r²SCAN run on fluorinated wurtzite ZnO(0001), with 5.6 bridging F per nm², recoil ejection of ZnF from the surface, collective outward-normal kick to ZnF including bridging ligands, 3 Zn-O, 1 Zn-F and 2 F-Zn surface bonds, Zn 1.10 Å below the highest atom, 1.08 nm² cell, 0 K finished: average Zn-O bond length to the surface before the kick = 2.03 angstrom, bond length d_Zn–F to the substrate before the impulse = 2.19 angstrom, average F-Zn bond length to the surface before the kick = 2.15 angstrom, r(Zn–F) within the group, before the kick = 2.17 angstrom, sum of Bader charges over the group's atoms prior to recoil = 0.58 e, QTAIM charge of the kicked Zn atom prior to the kick = 1.36 e